Task: estimate the HSE result for MoRu2Ni (P4/mmm).
Answer: elastic Debye temperature 537.2 K

Q: What does evGW@r2SCAN give for LiZnSO4F (C2/c)?
A: The theoretical band gap is 9.0 eV.

Q: What does GGA-PBEsol give for TiCuZnGa (Pmmm)?
A: The density of states within about 0.2 eV of the Fermi level is 0.678 states/eV per atom, the mean Fermi velocity is 3.727 10⁵ m/s, the shear modulus (Hill average) is 58.98 GPa, the Young's modulus (Hill average) is 153.6 GPa, the Drude plasma energy (mean over directions) is 4.694 eV and the resistivity times mean free path, ρλ (mean over directions) is 9.945 10⁻¹⁶ Ω m².

Task: estimate the GGA-PBEsol result for LaLuO3 (lanthanum lutetium oxide) (P3m1) (at 3 GPa).
Answer: lowest optical phonon at the zone centre (negative if imaginary) 103.3 cm⁻¹, mean lattice thermal conductivity at 300 K 6.040 W/(m K), lattice thermal conductivity across the c axis at 300 K 5.820 W/(m K), lattice thermal conductivity along the c axis at 300 K 6.480 W/(m K) and mean lattice thermal conductivity at 300 K with a single isotope of each element 6.041 W/(m K)

Task: estimate the GGA-PBEsol result for Be2SnGeP4 (I-4) (-1.5% biaxial strain in the (001) plane).
Answer: volume 18 Å³ per atom

Q: What does HSE12s give for PtRh3 (Pm-3m)?
A: The volume is 14 Å³ per atom.

Q: What does vdW-DF-cx give for BeZnS2 (Cm) (remark: doubtful: it includes the strain energy of another functional's geometry)?
A: The formation energy is -1.0 eV per atom.

Task: estimate the r²SCAN result for Cu2ZnGeTe4 (I-4).
Answer: lattice constant a 6.023 Å, lattice constant c 11.99 Å, density 5.921 g/cm³, mean distance to the nearest neighbour 2.580 Å and mean distance from Te to its 4 nearest neighbours 2.605 Å
Experiment gives Cu2ZnGeTe4 (stannite, I-42m) a density of 6.067 g/cm³ (300 K, X-ray).

Q: What does GGA-PBEsol give for Cd4HgSeTe4 (I-4m2) (remark: without LO-TO splitting)?
A: The highest zone-center phonon is 167 cm⁻¹.

Task: estimate the r²SCAN result for InBiO2 (C2/m).
Answer: density of states within about 0.4 eV of the Fermi level 0.137 states/eV per atom and highest zone-centre vibration of the computed cell 529.6 cm⁻¹

Task: estimate the PET-OMAD-S (machine-learned potential) result for NbAl (P-6m2) (remark: without LO-TO splitting).
Answer: highest zone-center phonon 348 cm⁻¹

Q: What does HSE give for AlBN2 (R3m) (-0.8% uniaxial strain along [0001])?
A: The theoretical smallest direct gap is 5.453 eV.

Task: estimate the EAM (force field) result for Zr4NiPd (P4/mmm).
Answer: lowest optical phonon at the zone centre (negative if imaginary) 81.35 cm⁻¹

Task: estimate the SevenNet-l3i5 (machine-learned potential) result for Ba2CuO2F2 (I4/mmm) (remark: doubtful: the differences between the cells may be largely numerical noise or rounding; without LO-TO splitting).
Answer: highest zone-center phonon 469 cm⁻¹

Q: What does r²SCAN give for BaRhZn2 (R3m)?
A: The density of states within about 0.2 eV of the Fermi level is 0.476 states/eV per atom, the mean Fermi velocity is 4.289 10⁵ m/s, the Drude plasma energy (mean over directions) is 3.611 eV, the Drude plasma energy (in the basal plane) is 4.143 eV, the Drude plasma energy (along c) is 2.192 eV and the resistivity times mean free path, ρλ (mean over directions) is 21.91 10⁻¹⁶ Ω m².

Task: estimate the PET-OMAD-S (machine-learned potential) result for Ta3NbAsSb3 (Cm) (remark: without LO-TO splitting).
Answer: highest zone-center phonon 267 cm⁻¹

Q: What does r²SCAN give for Nb2Mo2CN3 (P2/m)?
A: The lattice constant a is 5.104 Å, the lattice constant b is 2.945 Å, the lattice constant c is 5.518 Å, the density is 8.643 g/cm³, the mean distance to the nearest neighbour is 2.178 Å and the β of the conventional cell is 90.44 °.

Task: estimate the PBEsol0 result for GeSiC2 (R3m) (+3.6% shear strain between [1-100] and [0001]).
Answer: theoretical smallest direct gap 3.091 eV

Q: What does PET-OMat-S (machine-learned potential) give for Li2CaSi (F-43m) (remark: without LO-TO splitting)?
A: The highest zone-center phonon is 311 cm⁻¹.

Task: estimate the PET-OMat-S (machine-learned potential) result for anti-NiAs-type niobium nitride (+1% biaxial strain in the (11-20) plane, other dimensions held).
Answer: lowest optical phonon at the zone centre (negative if imaginary) 174.0 cm⁻¹

Q: What does HSE give for InScO3 (R32) (on the lattice of InGaO3)?
A: The theoretical smallest direct gap is 5.239 eV.

Q: What does revTPSS give for PtAgCu2 (P2/m)?
A: The density of states within about 0.2 eV of the Fermi level is 0.346 states/eV per atom and the mean Fermi velocity is 7.224 10⁵ m/s.

Task: estimate the DFT-LDA result for SnHf2SiO8 (P2/m) (on the lattice of SnGe2SiO8).
Answer: theoretical smallest direct gap 3.273 eV

Task: estimate the GGA-PBEsol result for Ga3AlP2Bi2 (P3m1).
Answer: formation energy -0.1 eV per atom

Q: What does r2SCAN+rVV10 give for MnPtS4 (P-1)?
A: The magnetic moment is 0.0 μB per atom.

Q: What does GGA-PBEsol give for Hg2MnZnS2Se2 (Cm) (remark: not the ground state)?
A: The formation energy is -0.4 eV per atom.

Q: What does GGA-PBEsol give for BeZn2Te3 (P3m1) (at 1 GPa)?
A: The static dielectric constant is 10.

Task: estimate the HSEsol+SOC result for Mg3HgS2Se2 (Pmm2).
Answer: electron effective mass 0.21 electron masses

Q: What does PET-OMat-S (machine-learned potential) give for Mo4Al (I4/m)?
A: The bulk modulus is 216 GPa.

Task: estimate the r²SCAN result for osbornite (titanium nitride) (+2% biaxial strain in the (111) plane).
Answer: density of states within about 0.2 eV of the Fermi level 0.425 states/eV per atom, mean Fermi velocity 6.961 10⁵ m/s, energy relative to the unstrained cell 13.62 meV/atom and mean in-plane stress, positive in tension 11.26 GPa

Task: estimate the HSEsol result for TiPtSi (P-62m) (remark: doubtful: it includes the strain energy of another functional's geometry).
Answer: energy relative to the Pnma structure 56.88 meV/atom

Task: estimate the r²SCAN result for MgCdSn2P2As2 (P1) (+3% uniaxial strain along [100], other dimensions held) (remark: without LO-TO splitting).
Answer: highest zone-center phonon 335 cm⁻¹